First-principles data

| Formula | System | Functional | Remark | Result |
|---|---|---|---|---|
| aqueous cleavage of the Si-O bond of SiH3-OSiH3 (a cluster model of hydrogen silsesquioxane) by acid hydrolysis with H3O⁺ | plus 3 explicit H2O, etchant conc. 1 M, proceeding associatively | ωB97M-V/SMD//B3LYP-D4 | this method missed its lab check; no saddle was found, so a constrained structure stands in for it; in ωB97M-V/SMD it lies below a neighboring minimum, so is no barrier from that side; probably too high, as the hydronium must stay beside the bond | Gibbs free energy of the first transition state (Si-O bond formation) relative to the separated reactants at 25 °C 70.2 kJ/mol |
| Si-H cleavage by H2O(l) in Si(SiH3)2F-H (cluster model for Si) | model with 3 extra explicit waters, reacting associatively in pure water | ωB97M-V/C-PCM//B3LYP-D4 | this method missed its lab check; in ωB97M-V/SMD it lies below a neighboring minimum, so is no barrier from that side | first transition-state Gibbs energy referenced to infinitely separated reactants (silicon–oxygen bond formation and 2 hydrogen transfers, 25 °C) 73.5 kJ/mol |
| OH⁻-mediated Ga–As bond scission in the GaAs model cluster Ga(OH)2(H2O)-AsH2 in water | 6 additional explicit water molecules, 1 M etchant, hydrolysis | ωB97M-V/SMD//B3LYP-D4 | this method missed its lab check; no saddle was found, so a constrained structure stands in for it; includes the metal's uptake of water; the metal may hold too few waters | Gibbs energy of the first transition state relative to the separated reactants (Ga-As breaks, 25 °C) 22.1 kJ/mol |
| aqueous cleavage of the Si-O bond of Si(OH)3-OSiH3 (a cluster model of SiO2) by water (helped by NH4⁺) | plus 3 explicit H2O, etchant conc. 1 M, proceeding associatively | r2SCAN-D4/SMD//B3LYP-D4 | this method missed its lab check; in ωB97M-V/SMD it lies below a neighboring minimum, so is no barrier from that side | ΔG‡(TS1) vs. separated reactants (Si–O formation + H transfer, 25 °C) 64.7 kJ/mol; free energy of the hydrogen-transfer transition state TS2 with respect to the isolated reactants at 25 °C 74.9 kJ/mol; relative Gibbs energy of TS3 (Si-O scission, 25 °C, separated reactants = 0) 76.9 kJ/mol |
| silicon–hydrogen bond cleavage by the OH⁻ ion in water for silicon modeled as a Si(SiH3)F2-H cluster | plus 3 explicit H2O, etchant conc. 1 M, proceeding associatively | DLPNO-CCSD(T)/CBS//B3LYP-D4 plus ωB97M-V/SMD solvation | this method missed its lab check; no saddle was found, so a constrained structure stands in for it; in ωB97M-V/SMD it lies below a neighboring minimum, so is no barrier from that side | ΔG‡(TS1) vs. separated reactants (Si–O formation + H transfer, 25 °C) 34.5 kJ/mol |
| F⁻-assisted hydrolysis of the Si–Si bond in the silicon cluster model SiH2(SiH3)-SiH3 in aqueous solution | direct mechanism with no adduct intermediate, 3 additional explicit waters, etchant concentration 1 mol/L | r2SCAN-D4/SMD//B3LYP-D4 | this method missed its lab check; no saddle was found, so a constrained structure stands in for it | Gibbs free energy of TS1 (Si–O formation, Si–Si cleavage and H transfer) relative to the separated reactants at 25 °C 116.0 kJ/mol |
| the aqueous cleavage of the Ge-O bond of GeF3-OSiH3 (a cluster model of SiGe's oxide) by HCl | 3 further explicit waters, etchant at 1 mol/L, its parts already together, associative path | r2SCAN-D4/SMD//B3LYP-D4 | this method missed its lab check; no saddle was found, so a constrained structure stands in for it; in ωB97M-V/SMD it lies below a neighboring minimum, so is no barrier from that side | Gibbs free energy of the first transition state (Ge-Cl bond formation) relative to the separated reactants at 25 °C 25.3 kJ/mol |
| water attack on a Si(OH)2F-CH2SiH3 cluster representing SiC or SiCO with Si–C bond rupture in aqueous medium | model with 3 extra explicit waters, reacting associatively in pure water | LC-ωPBE-D3(BJ)/SMD//B3LYP-D4 | this method missed its lab check; in ωB97M-V/SMD it lies below a neighboring minimum, so is no barrier from that side | first transition-state Gibbs energy referenced to infinitely separated reactants (silicon–oxygen bond formation and 3 hydrogen transfers, 25 °C) 76.5 kJ/mol |
| hydrolysis of the Si–N bond in the silicon nitride cluster model Si(NH2)F2-NH2 by water in aqueous solution | model with 3 extra explicit waters, reacting associatively in pure water | DLPNO-CCSD(T)/CBS//B3LYP-D4 plus ωB97M-V/SMD solvation | this method missed its lab check; in ωB97M-V/SMD it lies below a neighboring minimum, so is no barrier from that side | Gibbs free energy of the first transition state (Si-O bond formation) relative to the separated reactants at 25 °C 35.0 kJ/mol; free energy of the hydrogen-transfer transition state TS2 with respect to the isolated reactants at 25 °C 46.3 kJ/mol; Gibbs free energy of TS3 (2 H transfers) relative to the separated reactants at 25 °C 45.5 kJ/mol |
| aqueous cleavage of the Si-O bond of Si(OH)2-O in the ring Si(OH)2O(SiH2O)2 (a cluster model of strained SiO2) by acid hydrolysis with H3O⁺ | plus 3 explicit H2O, etchant conc. 1 M, proceeding associatively | LC-ωPBE-D3(BJ)/SMD//B3LYP-D4 | this method missed its lab check; in ωB97M-V/SMD it lies below a neighboring minimum, so is no barrier from that side; probably too high, as the hydronium must stay beside the bond | Gibbs free energy of the first transition state (Si-O bond formation) relative to the separated reactants at 25 °C 73.2 kJ/mol; free energy of the hydrogen-transfer transition state TS2 with respect to the isolated reactants at 25 °C 91.1 kJ/mol; TS3 free energy vs. free reactants (H transfer with Si-O bond rupture, 25 °C) 94.1 kJ/mol |
| breaking of the silicon-silicon bond in Si(SiH3)F2-SiH3 (a molecular model of silicon) by HCl under aqueous conditions | 3 additional explicit water molecules, 1 M preassociated etchant, associative pathway | ωB97M-V/C-PCM//B3LYP-D4 | this method missed its lab check; in ωB97M-V/SMD it lies below a neighboring minimum, so is no barrier from that side | ΔG‡(TS1) vs. separated reactants (Si–Cl formation + H transfer, 25 °C) 25.6 kJ/mol |
| the aqueous cleavage of the Hf-O bond of HfF3-OSi(OH)3 (a cluster model of a silicate of Hf) by H3PO4 | 3 further explicit waters, etchant at 1 mol/L, a path on which the metal first binds the new group | ωB97M-V/SMD//B3LYP-D4 | this method missed its lab check; no saddle was found, so a constrained structure stands in for it; includes the metal's uptake of water; the metal may hold too few waters; forms with a further bridge, which can be much lower, were left out | Gibbs free energy of the first transition state (Hf-O bond formation) relative to the separated reactants at 25 °C -30.6 kJ/mol; Gibbs free energy change at 25 °C on going from the separated reactants to transition state 4 (breaking of the Hf-O bond) -37.1 kJ/mol |
| Ge–H bond cleavage by H2O in the Ge(SiH3)(OH)2–H cluster model of SiGe in aqueous solution | model with 3 extra explicit waters, reacting associatively in pure water | ωB97M-V/C-PCM//B3LYP-D4 | this method missed its lab check; in ωB97M-V/SMD it lies below a neighboring minimum, so is no barrier from that side | first transition-state Gibbs energy referenced to infinitely separated reactants (germanium–oxygen bond formation and 2 hydrogen transfers, 25 °C) 95.7 kJ/mol |
| aqueous etch step in which H2O, aided by the F⁻ ion, breaks the Ge-Si bond of the SiGe model cluster GeH2(SiH3)-SiH3 | direct mechanism with no adduct intermediate, 3 additional explicit waters, etchant concentration 1 mol/L | r2SCAN-D4/SMD//B3LYP-D4 | this method missed its lab check; no saddle was found, so a constrained structure stands in for it | free energy of TS1 with respect to the isolated reactants at 25 °C (Ge–O bond forming, Ge–Si bond breaking, hydrogen transfer) 176.0 kJ/mol |
| the aqueous cleavage of the Ge-Si bond of Ge(SiH3)(OH)2-SiH3 (a cluster model of SiGe) by H3PO4 | 3 further explicit waters, etchant at 1 mol/L, direct path with no adduct | LC-ωPBE-D3(BJ)/SMD//B3LYP-D4 | this method missed its lab check; no saddle was found, so a constrained structure stands in for it | free energy of TS1 with respect to the isolated reactants at 25 °C (Ge–O bond forming, Ge–Si bond breaking, hydrogen transfer) 169.0 kJ/mol |
| hydrolytic cleavage in water of the silicon–chlorine bond on a halogen-etched silicon surface modeled as a SiH(SiH3)2–Cl cluster | model with 3 extra explicit waters, reacting associatively in pure water | PBE0-D3(BJ)/SMD//B3LYP-D4 | this method missed its lab check; no saddle was found, so a constrained structure stands in for it | Gibbs free energy of the first transition state (Si-O bond formation) relative to the separated reactants at 25 °C 30.2 kJ/mol |